Crystal & Symmetry & System & Functional & Atomic volume [A^3/atom] \\
\hline
Si5GeN8 & Pm & -1.5% biaxial strain in the (001) plane & PET-MAD-S 1.6 (machine-learned potential) & 10.5 \\
CoNi2Cu2 & R3m & - & SevenNet-l3i5 (machine-learned potential) & 11.3 \\